Computed values

r2SCAN gives migration of the boron interstitial in calcium fluoride (CaF2) (No. 225) (fluorite-type, q = -1, unpaired electrons: 2) a migration barrier (in all three dimensions) of 1.06 eV.